According to mBEEF, rhombohedral ZnPtH6 in #148 has a formation energy per atom of 0.12 eV per atom.

According to PET-OMat-S (machine-learned potential), HfTiMoNi in F-43m has a mean atomic volume of 15.8 Å³ per atom.

At the MACE-MPA-0 (machine-learned potential) level, monoclinic Hf2TiMoN4 in #10 shows a Voigt–Reuss–Hill shear modulus of 110.1 GPa, a Hill-averaged Young's modulus of 287.5 GPa, a Hill-averaged Poisson ratio of 0.305, a longitudinal acoustic velocity (polycrystalline average) of 6.082 km/s, a speed of sound (shear waves, polycrystal) of 3.219 km/s and a ΘD (elastic) of 483.5 K.

According to HSE06, orthorhombic Cu2In4SbPTe4 in #21 has a calculated E_gap of 0.72 eV.